Simulation summary

r2SCAN ΔSCF predicts that the O atom (of those within 4 Å) whose 1s level changes most at an O vacancy holding one H (charge +1) in amorphous indium-gallium oxide (3:1 In:Ga) (remark: not checked against measurements; a learned potential made the glass; some sites aren't minima in HSE06; some sites include a lasting rearrangement of the glass) has a 1-sigma scatter of the oxygen 1s core-electron binding energy shift (ΔCEBE) across 24 sites of 0.36 eV.